triclinic Cs₂Al₂O(PO₄)₂ (space group P-1), T = 300 K | DFT-r2SCAN | median mean free path of heat-carrying phonons 2.8 nm
triclinic CuGaI₃Br (space group P1) | r2SCAN+rVV10 | rms vibrational amplitude of copper along a single axis at T = 0 K 0.059 Å | rms vibrational amplitude of gallium along a single axis at T = 0 K 0.048 Å | rms vibrational amplitude of iodine along a single axis at T = 0 K 0.048 Å | rms vibrational amplitude of bromine along a single axis at T = 0 K 0.054 Å
Cu2HgF8 (space group P4/mcc) | DFT-r2SCAN | Vzz(Hg) -0.093 ×10²¹ V/m² | asymmetry parameter of the electric field gradient at Hg 0.00
hexagonal antiperovskite Ba₃SbN, N-on-Sb antisite defect, Δμ at the growth limit of lowest defect ΔHf | r2SCAN+rVV10 with HSE06 band edges | formation energy at the VBM for charge state 0 2.07 eV
Nb2FeAl3 (space group P63/mmc) | r2SCAN+SOC | orbital moment per Fe atom (M ∥ a) 0.078 μB
monoclinic Cs₆AuH₃F₂ (space group C2/m), Au-197 Mossbauer data | r2SCAN+rVV10 | quadrupole splitting ΔEQ of Au 0.27 mm/s | Vzz(Au) 2.39 ×10²¹ V/m² | asymmetry parameter of the electric field gradient at Au 0.55
tetragonal ordered SrAg₂In₁.₅Al₀.₅ (space group P-4m2) | DFT-r2SCAN | shear elastic modulus 8.6 GPa | Young modulus 24.5 GPa | universal anisotropy index A^U 2.4
orthorhombic ZrCo₆Al₅ (space group Cmmm) | r2SCAN+SOC | MAE density 0.030 MJ/m³ | MCA energy 0.0046 meV per magnetic atom